* WMoSi4 (space group P21/m), (010) surface, 6.8 Å film: GGA-PBE work function Φ 4.12 eV